{"formula": "Cs3PSe2S", "sg": "Cm", "xc": "SevenNet-0 (machine-learned potential)", "excess enthalpy over a mechanical mixture of R3m Cs3PS3 and R3m Cs3PSe3 [meV per atom]": -1.097}
{"formula": "Cs3PSeS2", "sg": "Cm", "xc": "PBEsol+D3(BJ)", "remark": "doubtful: it includes the strain energy of another functional's geometry", "excess enthalpy over a mechanical mixture of R3m Cs3PS3 and R3m Cs3PSe3 [meV per atom]": 5.956}